Q: What does DFT (r2SCAN) give for the (11-20) Co1 Cu4 Ni1 surface in P3m1, trigonal (7.5 Å thick film)?
A: The electronic density of states near the Fermi level (within about 0.2 eV) is 0.551 states/eV per atom, the spin polarisation in the vicinity of the Fermi level is -35.67 % and the maximum site-projected spin moment is 2.032 μ_B.